| Crystal | Case | Functional | Remark | log10 of the net rate per site in s⁻¹ at 150 °C, ignoring competing reactions | log10 of the net rate per site in s⁻¹ at 250 °C, ignoring competing reactions | log10 of the net rate per site in s⁻¹ at 350 °C, ignoring competing reactions | log10 of the net rate per site in s⁻¹ at 450 °C, ignoring competing reactions |
|---|---|---|---|---|---|---|---|
| SiOCH, modeled as methylated amorphous SiO₂ with 2.8 Si-CH₃ and 1.4 OH per nm² | reaction O-H* + Al(iBu)3 → O-Al(iBu)2* + isobutane (Al(iBu)3 = triisobutylaluminium), A = 1.45 nm², P = 10 Pa | transition-state theory on ωB97M-V//r2SCAN+rVV10 | r2SCAN+rVV10 missed its lab check on sticking probabilities; crowded by its periodic images; one patch of a glass that a learned potential made; the slab may have a lower form | 4.3 | 4.2 | 4.1 | 3.6 |